formula, space group, system, method, remark, result
(100)-oriented Sr2Ga3 surface, "Fdd2, no. 43", 10.4-Å-thick slab, SG4, -, density of states within about 0.2 eV of the Fermi level 0.494 states/eV per atom
(001)-oriented TiMoSi4 surface, "C2/m, no. 12", 21.2-Å-thick slab, r²SCAN+SOC, -, density of states within about 0.2 eV of the Fermi level 0.469 states/eV per atom
(110)-oriented YScIrNi surface, "F-43m, no. 216", 6.9-Å-thick slab, HSE06, doubtful, density of states within about 0.2 eV of the Fermi level 0.575 states/eV per atom
(10-10)-oriented LaScPd2Ga2 surface, "P-3m1, no. 164", 3.8-Å-thick slab, r²SCAN+SOC, doubtful, density of states within about 0.2 eV of the Fermi level 1.173 states/eV per atom
SrMgCu2Zn2, "P-3m1, no. 164", -, PBEsol, -, density of states within about 0.2 eV of the Fermi level 0.442 states/eV per atom; shear modulus (Hill average) 28.57 GPa; Young's modulus (Hill average) 73.66 GPa; elastic constant C11 121.6 GPa; elastic constant C12 47.56 GPa; elastic constant C13 30.35 GPa
(100)-oriented SrHfPt surface, "P4/nmm, no. 129", 7.0-Å-thick slab, r²SCAN+SOC, -, density of states within about 0.2 eV of the Fermi level 1.095 states/eV per atom
Cu3Ge (copper germanide), "Pm-3m, no. 221", "(111) surface, 14.8-Å-thick slab", HSE06, -, density of states within about 0.2 eV of the Fermi level 0.246 states/eV per atom
(001)-oriented AuCuIn surface, "I4/mmm, no. 139", 20.4-Å-thick slab, r²SCAN, doubtful, density of states within about 0.2 eV of the Fermi level 0.323 states/eV per atom
(100)-oriented SrPd2Si2 surface, "I4/mmm, no. 139", 4.3-Å-thick slab, r²SCAN, doubtful, density of states within about 0.2 eV of the Fermi level 0.631 states/eV per atom
(001)-oriented MgTi4N5 surface, "Immm, no. 71", 14.9-Å-thick slab, r²SCAN+rVV10, -, density of states within about 0.2 eV of the Fermi level 0.390 states/eV per atom
(100)-oriented ZrWCoSi2 surface, "I-4m2, no. 119", 7.5-Å-thick slab, HISS, -, density of states within about 0.2 eV of the Fermi level 0.379 states/eV per atom; spin polarisation near the Fermi level 46.59 %; largest spin moment on one atom 1.769 μB
(010)-oriented NbCoB2 surface, "Pnma, no. 62", 4.7-Å-thick slab, HSE06, -, density of states within about 0.2 eV of the Fermi level 0.424 states/eV per atom
(101)-oriented Sc3RhNi2 surface, "P4/mmm, no. 123", 9.0-Å-thick slab, SCAN+rVV10, doubtful, density of states within about 0.2 eV of the Fermi level 0.619 states/eV per atom
(010)-oriented Ir2Al8Ge surface, "C2/m, no. 12", 14.2-Å-thick slab, r²SCAN, -, density of states within about 0.2 eV of the Fermi level 0.319 states/eV per atom
MgIr2, P63/mmc, "(10-10) surface, 13.4 Å film", r²SCAN, -, density of states within about 0.2 eV of the Fermi level 0.775 states/eV per atom
HfPtPb, -, "(110) film, about 11 Å thick, with Sn for the outermost Pb", PBEsol, -, density of states within about 0.2 eV of the Fermi level 0.545 states/eV per atom
(101)-oriented Ti2VIr3 surface, "P4/mmm, no. 123", 11.0-Å-thick slab, PBEsol, -, density of states within about 0.2 eV of the Fermi level 0.746 states/eV per atom
TiNi3Zn2, P4/mmm, "(110) surface, 3.8 Å film", GAM, -, density of states within about 0.2 eV of the Fermi level 0.811 states/eV per atom
(11-20)-oriented Ru5RhPt2 surface, "P3m1, no. 156", 6.8-Å-thick slab, PBEsol, -, density of states within about 0.2 eV of the Fermi level 1.388 states/eV per atom
BaCo2B2, I4/mmm, "(100) surface, 12.6 Å film", HSE12, -, density of states within about 0.2 eV of the Fermi level 0.222 states/eV per atom
NbWMoSe6, Cm, "sheet, 1 layer", rev-vdW-DF2, -, density of states within about 0.2 eV of the Fermi level 0.514 states/eV per atom
(100)-oriented GdPt2Si2 surface, "P4/nmm, no. 129", 6.3-Å-thick slab, HSEsol, -, density of states within about 0.2 eV of the Fermi level 0.453 states/eV per atom; spin polarisation near the Fermi level -2.96 %; largest spin moment on one atom 7.212 μB
(101)-oriented ordered Mg0.2Zn0.8Zr surface, "P4/mmm, no. 123", 9.7-Å-thick slab, HSE06, -, density of states within about 0.2 eV of the Fermi level 0.697 states/eV per atom
SrIr2As2, "I4/mmm, no. 139", -, HSE06, -, density of states within about 0.2 eV of the Fermi level 0.341 states/eV per atom
Ru2Rh3Pt4, C2/m, -, HSE06, -, density of states within about 0.2 eV of the Fermi level 0.867 states/eV per atom
(10-11)-oriented Pt2PdIn4 surface, "R-3m, no. 166", 10.8-Å-thick slab, HSE06, "doubtful: the k-mesh, or the interpolation on it, may be too coarse", density of states within about 0.2 eV of the Fermi level 0.347 states/eV per atom
Y2Sb, "P4/nmm, no. 129", -, r²SCAN, -, density of states within about 0.2 eV of the Fermi level 0.740 states/eV per atom
(100)-oriented CrB-type manganese monoboride surface, -, 4.4-Å-thick slab, SOGGA, -, density of states within about 0.2 eV of the Fermi level 0.803 states/eV per atom; spin polarisation near the Fermi level -23.65 %; largest spin moment on one atom 2.941 μB
Hf4CoAg, "P4/mmm, no. 123", -, r²SCAN, -, density of states within about 0.2 eV of the Fermi level 0.585 states/eV per atom; spin polarisation near the Fermi level -2.74 %; largest spin moment on one atom 1.403 μB
MgLaIrGe2, -, "(100) film, ~12 Å thick", PBEsol, -, density of states within about 0.2 eV of the Fermi level 0.554 states/eV per atom
NiV2Se4, -, "(010) film, ~8 Å thick", r²SCAN, -, density of states within about 0.2 eV of the Fermi level 0.753 states/eV per atom
Cs2TlMnCl6, "Fm-3m, no. 225", -, r²SCAN, -, density of states within about 0.2 eV of the Fermi level 0.207 states/eV per atom; spin polarisation near the Fermi level 100 %; largest spin moment on one atom 4.048 μB